- ZrSe3 [P21/m], (10-1) surface, ending in half a plane of Se over Zr, half a plane of Se and Se, from the bulk band edges: r2SCAN+rVV10 ionization energy 5.3 eV
- Cu₂Al₂SeS₃ [C2], self-trapped hole polaron: r2SCAN (remark: no self-trapped carrier was found) trapping energy 0.00 eV
- intermetallic ScSn₂ [I4₁/amd], (101) surface plane, outermost layer Sc, subsurface Sn, Sn, Sc and Sn: r2SCAN tensile surface stress averaged over directions 1.7 N/m
- ZrGeO₄ [I4₁/a], (101) surface plane, outermost layer O, subsurface Ge, O and O, from the bulk band edges: HSE06 electron affinity 3.3 eV
- silver mercury indium telluride AgHg₂InTe₄ [I-42m], neutral Hg monovacancy (VHg), Hg-rich: r2SCAN+rVV10 defect formation energy 0.9 eV
- diamond cubic Si, N interstitial defect (Nᵢ): HSE06 net spin moment (charge +1) 0 μB, net spin moment (charge 0) 1 μB, net spin moment (charge -1) 0 μB
- Co2Pt [C2/m], (001) surface, ending in half a plane of Co over Pt: r2SCAN tensile surface stress averaged over directions 2.3 N/m
- YCBr [C2/m]: r2SCAN+rVV10 calculated band gap 0.0 eV; vs expt.: band gap 0 eV (a metal, no gap)
- CuIn₂PS₂ [I-4m2], (001) surface plane, outermost layer a half layer of Cu, subsurface S: r2SCAN tensile surface stress averaged over directions -0.2 N/m
- calcium copper ruthenium oxide CaCu₃Ru₄O₁₂ [Im-3], (110) surface plane, outermost layer a half layer of O, subsurface O: r2SCAN work function 4.9 eV
- barium tin oxide BaSn₃O₄ [P-62c], (21-30) surface plane, outermost layer Sn, subsurface Sn, 2 O (out of Sn₂O₂), BaO (out of BaSnO), BaO, Sn, Sn, SnO₂ (out of Sn₂O₂) and 2 O, from the bulk band edges: r2SCAN ionization energy 4.9 eV
- yttrium silicide Y₅Si₄ [Pnma], dilute B on the Si site (BSi): r2SCAN heat of solution at saturation 0.94 eV, change of volume -8.2 Å³ per solute atom
- La₂OSeF₂ [R-3m], Zr on the La site (ZrLa), 6c site (0, 0, 0.13): r2SCAN with HSE06 band edges (remark: further charges may be stable) transition level above valence band (+1/-1) 3.20 eV, transition level below conduction band (+1/-1) 0.56 eV
- MnP-type RhSb, Rh/Sb site exchange, charge: 0: r2SCAN energy to exchange two nearby atoms 6.05 eV
- barium strontium arsenide BaSr₂As₂ [P-3m1], Co on the Sr site (CoSr), under the most favorable growth conditions for the defect: r2SCAN+rVV10 with HSE06 band edges formation energy with Fermi level at valence band top (charge -3) 8.50 eV
- β-Ga₂O₃ [C2/m], Ca–C complex (CaGa–CO): HSE06 binding energy (positive if they attract) (C_O(+1) + Ca_Ga(-1) → C_O–Ca_Ga(0)) 0.77 eV, binding energy (positive if they attract) (C_O(-1) + Ca_Ga(-1) → C_O–Ca_Ga(-2)) -1.01 eV